AlB5N6 [P3m1], +2.25% biaxial strain in the (0001) plane, other dimensions held by GFN1-xTB (tight binding) -> E(ε) − E(0) 16.06 meV/atom, average in-plane stress (σ_xx + σ_yy)/2 (tensile > 0) 16.05 GPa
NiPtCo2Cu2 [No. 123], -0.5% isotropic strain within the (001) plane by EAM (force field) -> E(ε) − E(0) 0.252 meV/atom, average in-plane stress (σ_xx + σ_yy)/2 (tensile > 0) -0.672 GPa
α-As2Te3, +2% (001) biaxial strain, out-of-plane dimension fixed by rVV10 -> E(ε) − E(0) 5.327 meV/atom, average in-plane stress (σ_xx + σ_yy)/2 (tensile > 0) 1.325 GPa
AuCo3Ca2 [No. 166], -1% isotropic strain within the (10-10) plane by HISS (remark: doubtful) -> E(ε) − E(0) 1.599 meV/atom, average in-plane stress (σ_xx + σ_yy)/2 (tensile > 0) -1.272 GPa
cubic SnNb3, uniaxially strained by -2% along [111] by PBEsol (remark: doubtful) -> E(ε) − E(0) 1.256 meV/atom
PdLaGe2Si [No. 107], +1% isotropic strain within the (100) plane by HISS (remark: doubtful) -> E(ε) − E(0) 2.264 meV/atom
hexagonal Y2O3 [No. 164], +5.4% [0001]/[11-20] shear strain by r2SCAN+D3(BJ) -> E(ε) − E(0) 11.22 meV/atom, τ_shear 4.953 GPa
A7 Sb, -1% isotropic strain within the (11-20) plane by PBEsol+SOC -> E(ε) − E(0) 1.685 meV/atom, average in-plane stress (σ_xx + σ_yy)/2 (tensile > 0) -0.909 GPa
NaLi2AcP2 [P-3m1], -4.5% biaxial strain in the (0001) plane, other dimensions held by r2SCAN -> E(ε) − E(0) 39.10 meV/atom, average in-plane stress (σ_xx + σ_yy)/2 (tensile > 0) -7.546 GPa
GeSi2 [I-4m2], -1% biaxial strain in the (001) plane by r2SCAN -> E(ε) − E(0) 2.363 meV/atom, average in-plane stress (σ_xx + σ_yy)/2 (tensile > 0) -1.768 GPa
SnS2 [No. 166], uniaxially strained by +3% along [1-100] by rVV10 -> E(ε) − E(0) 6.330 meV/atom, longitudinal stress in uniaxial tension (+) or compression (−) 2.820 GPa
cinnabar (HgS) [P3221], -1.5% biaxial strain in the (10-10) plane by r2SCAN+D3(BJ) -> E(ε) − E(0) 1.695 meV/atom, average in-plane stress (σ_xx + σ_yy)/2 (tensile > 0) -0.730 GPa
TiNa2TeO6 [No. 146], -0.8% isotropic strain within the (0001) plane by r2SCAN -> E(ε) − E(0) 1.507 meV/atom, average in-plane stress (σ_xx + σ_yy)/2 (tensile > 0) -2.461 GPa
Zr2CaTeO8 [No. 65], +3% isotropic strain within the (001) plane by PBEsol -> E(ε) − E(0) 20.77 meV/atom, average in-plane stress (σ_xx + σ_yy)/2 (tensile > 0) 8.364 GPa
ordered InP0.4As0.4Sb0.2 [No. 8], uniaxially strained by -0.8% along [100] by r2SCAN+D3(BJ)-ATM -> E(ε) − E(0) 0.526 meV/atom, longitudinal stress in uniaxial tension (+) or compression (−) -0.747 GPa
NaKCsSb [No. 164], uniaxially strained by -3% along [11-20] by r2SCAN -> E(ε) − E(0) 3.051 meV/atom, longitudinal stress in uniaxial tension (+) or compression (−) -0.791 GPa
TiIr7 [Fm-3m], +2% biaxial strain in the (001) plane by PET-OMat-S (machine-learned potential) -> E(ε) − E(0) 18.34 meV/atom, average in-plane stress (σ_xx + σ_yy)/2 (tensile > 0) 9.794 GPa
delta′-Ti2N, -3% (100) biaxial strain, out-of-plane dimension fixed by PET-OMAD-S (machine-learned potential) -> E(ε) − E(0) 28.14 meV/atom, average in-plane stress (σ_xx + σ_yy)/2 (tensile > 0) -13.36 GPa
Al2GaB2N5 [No. 8], +3.6% [001]/[010] shear strain by PBEsol -> E(ε) − E(0) 6.277 meV/atom, τ_shear 6.436 GPa
Zn2HgSeTe2 [No. 44], +1% strain along [010], no Poisson relaxation by PET-MAD-S 1.6+D3(BJ) (machine-learned potential) -> E(ε) − E(0) 0.721 meV/atom, longitudinal stress in uniaxial tension (+) or compression (−) 0.812 GPa
Pb2SeTe [P4/nmm], +0.8% biaxial strain in the (001) plane by PBEsol -> E(ε) − E(0) 1.664 meV/atom, average in-plane stress (σ_xx + σ_yy)/2 (tensile > 0) 1.050 GPa
SnSi2Ge3 [No. 119], uniaxially strained by +2% along [001] by PBEsol -> E(ε) − E(0) 2.636 meV/atom, longitudinal stress in uniaxial tension (+) or compression (−) 1.837 GPa
Pb2O3 [No. 14], uniaxially strained by +1% along [100] by r2SCAN+rVV10 -> E(ε) − E(0) 0.566 meV/atom, longitudinal stress in uniaxial tension (+) or compression (−) 1.176 GPa
Ga4C3 [No. 166], -0.8% isotropic strain within the (0001) plane by PBEsol -> E(ε) − E(0) 2.049 meV/atom, average in-plane stress (σ_xx + σ_yy)/2 (tensile > 0) -3.401 GPa